First-principles data

Crystal & Symmetry & System & Theory & Remark & Result \\
\hline
Hf$_2$TiGeO$_8$ & P2, no. 3 & -0.75% uniaxial strain along [001] & PET-MAD-S 1.6 (machine-learned potential) & - & average volume per atom 12.4 Å3/atom \\
KZn2Al2 & I4/mmm & - & PET-OMat-S (machine-learned potential) & doubtful: it relaxed to a cell whose proportions differ from the given one's by over 8% & K$_0$ 35 GPa \\
W2MoN3 & Amm2 & - & MACE-MPA-0 (machine-learned potential) & - & K$_0$ 455 GPa \\
ordered PbS$_{0.75}$Se$_{0.25}$ & R-3m, no. 166 & +3% shear strain between [1-100] and [0001] & PBE & - & mean nearest-neighbor separation 2.998 Å; shortest S nearest-neighbour distance 2.987 Å; maximum first-shell S–neighbour separation r$_{max}$ 3.055 Å \\
CaPbTi2O6 & P4/mmm & - & HSE03 & - & calculated electronic band gap 2.46 eV \\
lanarkite-type Pb$_2$MoO$_5$ & - & +1% uniaxial strain along [010] & r2SCAN & - & maximum first-shell O–neighbour separation r$_{max}$ 2.318 Å; average transverse strain -0.291 % \\
SrPbTi$_2$O$_6$ & P4/mmm, no. 123 & +2% biaxial strain in the (001) plane & MACE-MPA-0+D3(BJ) (machine-learned potential) & - & average volume per atom 12.5 Å3/atom \\
YSc4GaN6 & Cmmm & +1.6% biaxial strain in the (010) plane & HSE03 & - & calculated electronic band gap 1.10 eV \\
Ca$_4$CCl$_4$ & I4/mmm, no. 139 & - & r2SCAN & - & average volume per atom 21.9 Å3/atom \\
InGaO3 & C2/m & - & rSCAN & - & heat of formation -1.90 eV per atom \\
Ru4PbSi3 & R3 & - & MACE-MPA-0 (machine-learned potential) & - & c$_{44}$ 78.67 GPa; isotropic Poisson ratio (VRH) 0.293; polycrystalline P-wave velocity 5.086 km/s; transverse wave speed c$_T$ in a polycrystalline solid 2.753 km/s; Debye temperature Θ$_D$ from the average sound velocity 370.9 K \\
AuCu$_2$ & I4/mmm, no. 139 & +0.5% uniaxial strain along [110] & WC & - & average DOS within approximately ±0.2 eV of the Fermi level 0.301 states/eV per atom; Fermi-surface average of v$_F$ 10.27 10⁵ m/s \\